Computed values

| formula | symmetry | theory | result | experiment |
|---|---|---|---|---|
| tetragonal In2AgNbZr4 | I4/mcm, tetragonal | r2SCAN meta-GGA | atomic volume 21.5 Å³ per atom | - |
| tetragonal Sc2Cu2Ba3O5Te2 | I4/mmm, tetragonal | HSE06 hybrid DFT | calculated band gap Eg 2.31 eV | - |
| orthorhombic Na2O2 | Cmce, orthorhombic | r2SCAN meta-GGA | enthalpy of formation -1.19 eV atom⁻¹ | Na2O2 (P-62m): formation enthalpy -505 kJ/mol, or -1.31 eV/atom (298 K) |
| Na2Li7Mg3Au6In3Sn3 | P3m1 | r2SCAN+rVV10 | Wulff-shape surface energy Σγ_hkl A_hkl/ΣA_hkl 0.61 J/m^2; area fraction of the dominant facet family in the Wulff shape 51 %; flatness of the Wulff construction 2.01; Wulff shape elongation 1; Wulff shape sphericity Ψ 0.81; E_form (5 nm NP) -0.366 eV atom⁻¹ | - |